DFT results

(11-20)-oriented CdIn4P4Se surface (R3m, #160), slab thickness = 8.4 Å
functional: HSE12
calculated bandgap: 2.2 eV